DFT results

The B_Al-V_N associate in wurtzite AlN in #186 (total magnetization (μB): 1 for q = +2, 0 for q = +1) was studied in HISS (remark: such barriers missed their lab check, and real ones can be far lower), where its Marcus capture barrier (electron capture at charge +2) equals 2.27 eV, its classical capture barrier from the configuration-coordinate curves (hole capture at charge +1) equals 0.14 eV and its Marcus capture barrier (hole capture at charge +1) equals 0.11 eV.
The band of the Si-O stretch of OH bonded to Hf and Si (one mode per cell) at the reacting site before the step O-Hf(OMe)3* → O-HfH(OMe)2* + H2C=O (earlier: Hf(OMe)4 monomer binds at O-H and loses OMe as MeOH) on OH-terminated α-cristobalite SiO₂(101) with 4.9 single Si-OH groups per nm² (1.6 nm² supercell) was studied in DFT-PBEsol (remark: not checked against measurements; rough, from few k-points), where its infrared intensity (per cell, summed over both in-plane directions) equals 170 km/mol.